The (11-20) surface of InGaAl2N4 (space group P3m1) (4.9 Å film) was studied in HSE06@PBE, where its calculated minimum vertical band gap equals 2.039 eV.
The (112̄0) facet of hexagonal AgAl (space group P6̄m2, No. 187) (d_slab = 4.4 Å) was studied in DFT (PBEsol), where its average nearest-neighbour interatomic distance equals 2.625 Å, its z_max − z_min of the slab's atomic positions equals 2.879 Å and its shortest interatomic distance d_min equals 2.620 Å.